GaYRb2Si4O12 (C2/c, #15) was studied in r2SCAN shifted to the HSE06 gap, where its refractive index n (λ → ∞) equals 1.58, its ε_inf equals 2.49, its optical constant n at 589 nm equals 1.59, its long-wavelength birefringence equals 0.010, its Δn(589 nm) equals 0.010 and its νd equals 69.
Within r2SCAN+rVV10 shifted to the HSE06 gap, GaC3NH12 (R3m) is found to have a refractive index n (λ → ∞) of 1.58, an ε_inf of 2.49, an optical constant n at 589 nm of 1.60, a long-wavelength birefringence of 0.010, a Δn(589 nm) of 0.010 and a νd of 46.
BiMgTiP3O12 (R3c, #161) was studied in r2SCAN shifted to the HSE06 gap, where its refractive index n (λ → ∞) equals 1.89, its ε_inf equals 3.56, its optical constant n at 589 nm equals 1.95, its long-wavelength birefringence equals 0.008, its Δn(589 nm) equals 0.020 and its νd equals 16.
Within r2SCAN shifted to the HSE06 gap, Cs5IO6 (C2/m) is found to have a refractive index n (λ → ∞) of 1.78, an ε_inf of 3.17, an optical constant n at 589 nm of 1.81, a long-wavelength birefringence of 0.024, a Δn(589 nm) of 0.028 and a νd of 34.